DFT results

Within HSE06-D3(BJ)//r2SCAN+rVV10, the reaction Hf* + 4 F* + 4 iPrOH(g) → Hf vacancy + Hf(OiPr)4(g) + 4 HF(g) at a top Hf atom (originally bonded to 6 F; already out on the surface, 6.3 Å from its lattice site) on fluorinated monoclinic HfO2(-111), with 18.3 F per nm² (in a rebuilt form of the surface, 1.31 nm² cell) (remark: r2SCAN+rVV10 missed its lab check on which materials etch; the surface has many rebuilt forms, and lower ones may exist; the surface is metastable, as it has a lower form) is found to have an overall reaction energy per atom removed of 4.00 eV.
Within ωB97M-V//r2SCAN+rVV10, the reaction Zr* + 4 F* + pyridine(g) → Zr vacancy + ZrF4(py)(g) (py = pyridine) at a top Zr atom (originally bonded to 6 F) on amorphous ZrF4 (a-ZrF4) (surface unit cell of 1.39 nm²) (remark: not checked against measurements; one site of one small amorphous model) is found to have an overall reaction energy per atom removed of 1.85 eV.
The etch reaction ZnF2(s) + 2 CF3COOH(g) → Zn(CF3COO)2(g) + 2 HF(g) of ZnF2 (bulk) (space group P42/mnm) was studied in HSE06-D3(BJ)//r2SCAN+rVV10 (remark: only r2SCAN+rVV10 has a lab check's verdict), where its overall reaction energy per atom removed equals 2.10 eV.